Calculated properties

| crystal | system | theory | remark | result |
|---|---|---|---|---|
| fragmentation of adsorbed SiH₃N(CH₃)₂ into adsorbed SiH₂N(CH₃)₂ and one hydrogen adatom on the Si-terminated (112) face of tetragonal MoSi₂ with silicon predeposited at an areal density of 16.9 atoms/nm² | surface cell area 1.24 nm² | harmonic transition-state theory on optB88-vdW//rev-vdW-DF2 | the same calculation in rev-vdW-DF2 missed its lab check on clean surfaces' barriers; the layer has a lower arrangement that the search missed; the surface itself rearranges; the layer rearranges into a lower form than its reference; may be too fast, as any rise to the separated fragments isn't counted | reactive sticking coefficient at 300 °C (log10) -3.7 |
| hydroxylated α-Al₂O₃(0001) with 15.3 bridging OH per nm² | reaction O-H* + (O)2Ti(OiPr)2* → (O)3Ti(OiPr)* + iPrOH (later ligand exchange; following O-H* + Ti(OiPr)4 → O-Ti(OiPr)3* + iPrOH and then O-H* + O-Ti(OiPr)3* → (O)2Ti(OiPr)2* + iPrOH; the grafted Ti is bonded to two O and one OH of the surface), 1.37 nm² supercell | HSE06-D3(BJ)//r2SCAN+rVV10 | - | computed E_LUMO − E_HOMO of the thin slab before the step (surface states counted) 5.56 eV; energy of the slab's highest occupied state with respect to vacuum prior to reaction -6.58 eV; E_LUMO of the slab vs. vacuum (before the step) -1.01 eV; computed E_LUMO − E_HOMO of the thin slab in the TS configuration (surface states counted) 5.50 eV; computed post-reaction bandgap of the thin slab with surface states included and any volatile product desorbed 5.75 eV; vacuum-referenced highest occupied level of the reacted slab once any volatile product has desorbed -6.50 eV |
| unmodified platinum (111) | ordered monolayer of the phosphonic acid C18H39O3P (R-PO(OH)2 → RPO3H* + ½ H2, R = octadecyl), molecular coverage 3.75 nm⁻², 1 per periodic cell | r2SCAN+rVV10 on rev-vdW-DF2 geometries | this kind of calculation missed its lab check; such changes were mostly too negative | work function shift ΔΦ on coating -1.74 eV |
| 4H-SiC | substitutional B on the C site neighboring substitutional vanadium on the Si site, 4H polytype, charge -1, spin 1/2, on the quasi-cubic site of C and the quasi-cubic site of Si, about Cs symmetry, nucleus: B with 3 Si at 1.92 to 1.93 Å and 1 V at 2.00 Å, part of the defect, 2.0 Å from the atom with the most spin | HSE06 | a mean over unlike nuclei or directions; sensitive to the k-mesh; in a test radical the isotropic part was over 25% off the all-electron value | smallest-magnitude principal value of the ¹¹B hyperfine tensor -22.4 MHz; middle ¹¹B hyperfine tensor eigenvalue (ordered by magnitude) -25.0 MHz; largest-magnitude principal value of the ¹¹B hyperfine tensor -26.9 MHz; core-polarization correction to the ¹¹B Fermi-contact hyperfine coupling 4.47 MHz |